Simulation summary

Formula & Space group & System & Method & Cleaving energy [J/m2] \\
\hline
1T'-WTe2 & P21/m & sheet, 3 layers & r2SCAN+D3(BJ) & 0.44 \\
MoWS$_{3}$Te & Pm & two-dimensional structure, layer number N = 1 & HSE06+D3 & 0.31 \\
W$_{3}$Ta$_{2}$S$_{8}$Se$_{2}$ & Cm & two-dimensional structure, layer number N = 1 & r2SCAN+D3(BJ) & 0.46 \\
HfZrV$_{2}$S$_{8}$ (hafnium zirconium vanadium sulfide) & C2/m & two-dimensional structure, 2-layer-thick film & r2SCAN+D3(BJ) & 0.37 \\